Calculated properties

r2SCAN meta-GGA run on Os₂Re₂BaB₄ (P4̄) finished: elastic shear modulus = 105 GPa, Young's modulus (Y) = 274 GPa
r2SCAN+rVV10 run on Al₃InAs₄ (I4̄2m) finished: elastic shear modulus = 40 GPa, Young's modulus (Y) = 101 GPa
r2SCAN meta-GGA run on GaNi₁₁Ge₄Si₂O₂₄ (P3̄m1) finished: elastic shear modulus = 79 GPa, Young's modulus (Y) = 210 GPa
r2SCAN meta-GGA run on Be₂Li₅Si₂ (P3̄m1) finished: elastic shear modulus = 57 GPa, Young's modulus (Y) = 127 GPa
r2SCAN+U run on Pd₄NiO₅ (Ama2) finished: elastic shear modulus = 42 GPa, Young's modulus (Y) = 116 GPa
r2SCAN meta-GGA run on ZrSc₄C₂N₃ (R3̄m) finished: elastic shear modulus = 144 GPa, Young's modulus (Y) = 348 GPa
r2SCAN+rVV10 run on CuSiTe2 (C2/m) finished: elastic shear modulus = 21 GPa, Young's modulus (Y) = 54 GPa
r2SCAN meta-GGA run on Th₂BiLa₂SbO₂NH (Pmm2) finished: elastic shear modulus = 41 GPa, Young's modulus (Y) = 106 GPa
r2SCAN meta-GGA run on Pd₂MgLi₃H₁₂ (P4̄m2) finished: elastic shear modulus = 29 GPa, Young's modulus (Y) = 71 GPa
r2SCAN meta-GGA run on Cu₂Y₁₄P₆S₇ (R3̄m) finished: elastic shear modulus = 54 GPa, Young's modulus (Y) = 136 GPa
r2SCAN meta-GGA run on dilithium cyanamide (I4/mmm) finished: elastic shear modulus = 16 GPa, Young's modulus (Y) = 42 GPa
r2SCAN+U run on PtCu₂Y₂SrBa₂O₁₀ (C2/m) finished: elastic shear modulus = 54 GPa, Young's modulus (Y) = 140 GPa
DFT (PBEsol) run on NbHfBa₂O₆ (Fm3̄m) finished: elastic shear modulus = 96 GPa, Young's modulus (Y) = 245 GPa
DFT (PBEsol) run on Sn₄MgPr₂ (Pnma) finished: elastic shear modulus = 28 GPa, Young's modulus (Y) = 72 GPa
r2SCAN+rVV10 run on Y5Bi4Te5 (I4/mmm) finished: elastic shear modulus = 32 GPa, Young's modulus (Y) = 81 GPa
r2SCAN meta-GGA run on Al₇BN₈ (P3m1) finished: elastic shear modulus = 140 GPa, Young's modulus (Y) = 346 GPa
r2SCAN meta-GGA run on Ir₃Fe₅ (Cmmm) finished: elastic shear modulus = 115 GPa, Young's modulus (Y) = 296 GPa
r2SCAN meta-GGA run on Ni₆SbO₈ (Fm3̄m) finished: elastic shear modulus = 51 GPa, Young's modulus (Y) = 139 GPa
r2SCAN meta-GGA run on BiTlRh₂Zr₂Li₂ (I4̄2d) finished: elastic shear modulus = 55 GPa, Young's modulus (Y) = 144 GPa
r2SCAN meta-GGA run on silicon dicarbide (P4₂/mmc) finished: elastic shear modulus = 37 GPa, Young's modulus (Y) = 101 GPa
r2SCAN meta-GGA run on GaNi₃TeSe (P6₃mc) finished: elastic shear modulus = 23 GPa, Young's modulus (Y) = 59 GPa
r2SCAN+rVV10 run on InGa2N3 (Pna21) finished: elastic shear modulus = 89 GPa, Young's modulus (Y) = 230 GPa
r2SCAN+rVV10 run on Ag₃Eu₆TlTe₁₄ (P6₃/mcm) finished: elastic shear modulus = 19 GPa, Young's modulus (Y) = 50 GPa
r2SCAN meta-GGA run on ZnCuRh₂Cs₂As₂S₂ (P4̄m2) finished: elastic shear modulus = 29 GPa, Young's modulus (Y) = 71 GPa